Calculated properties

PbSn2S2Se(110) slab (Cmc2_1), 5.7 Å thick by HISS → computed band gap 2.53 eV
BaCuAs (P2_13) by LDA → computed band gap 0.72 eV